Calculated properties

[optB88-vdW//rev-vdW-DF2] dissociation of adsorbed CH3N(CH2)CH2CH(CH3)O into adsorbed CH3CH(O)CH2N(CH2)CH2 and an adsorbed H atom on Ni-terminated δ-Ni2Si(100) (axes b < a < c) (remark: the same calculation in rev-vdW-DF2 missed its lab check): reaction barrier measured from the adsorbed reactant = 0.76 eV
[PBE0-D3(BJ)] gas-phase reaction GeEt4 → GeHEt3 + C2H4: absolute value of the TS imaginary frequency = 1006 cm^-1, d(C-H) of the breaking bond in the transition state = 1.354 Å, d(Ge-C) of the breaking bond in the transition state = 2.452 Å, forming Ge-H bond length in the transition state = 1.732 Å
[r²SCAN with HSE06 band edges] B-diniobium pentoxide in C2/c, #15, P-on-Nb substitution (remark: the carriers may be the host's own; a charge may not be stable): most positive stable charge = 4 e
[r²SCAN+rVV10] a 4-atom Pt cluster on a free monolayer of MoS2, with one top S in 16 missing, lowest form found, unreacted with the surface (remark: this method missed its lab check): excess energy per atom relative to the bulk metal = 1.45 eV, E_bind per atom, free-atom reference (positive = stable) = 4.66 eV
[r²SCAN ΔSCF on r²SCAN+rVV10 geometries] clean (0001)-oriented α-Al2O3 surface, surface Al atom (bonded to 3 O, and to N of the adsorbate; 0.5 Å above the adsorbate-free surface's top heavy atom) beside the adsorbed product of the step Hf(NEtMe)4 → Hf(NEtMe)3* + NEtMe*, adsorption density 0.73 nm⁻² (remark: its lab check passed, but had no case like this; the product may have lower forms): XPS chemical shift of Al 2p3/2 from the substrate component = -1.61 eV, initial-state term of ΔE_B(Al 2p3/2) relative to the substrate line = -1.84 eV, relaxation contribution to the Al 2p3/2 chemical shift with respect to the substrate peak = 0.23 eV
[scalar-relativistic r²SCAN] neutral Na atom interacting with a neutral In atom in vacuum, lowest-energy state found, with respect to the isolated atoms (remark: not checked against measurements): V(r = 0.2 Å) = 9777.9 eV, V(r = 0.25 Å) = 6010.3 eV, V(r = 0.3 Å) = 3960.3 eV, V(r = 0.35 Å) = 2763.0 eV, V(r = 0.4 Å) = 1982.1 eV, V(r = 0.45 Å) = 1432.6 eV
[DD-r²SCAN] wurtzite gallium mononitride, complex formed by a Sc-on-Ga substitution and a vacancy on the Ga sublattice, net spin moment: 3 μB for charge 0, 2 μB for charge -1 (remark: the spin is unsure; the carrier moves to other atoms on the way, and a lower barrier may exist; such barriers missed their lab check, and real ones can be far lower): Marcus activation energy for hole capture by the defect in charge state -1 = 0.42 eV
[rev-vdW-DF2] CH2NH adsorbate on a Ni/Si-terminated NiSi(010) slab (bulk axes b < a < c) (remark: this method missed its lab check on binding energies): ΔG of adsorption at 200 °C and a pressure of 10 Pa, harmonic adsorbate model = -1.10 eV, ΔG of adsorption at 300 °C and a pressure of 10 Pa, harmonic adsorbate model = -0.82 eV, ΔG of adsorption at 400 °C and a pressure of 10 Pa, harmonic adsorbate model = -0.55 eV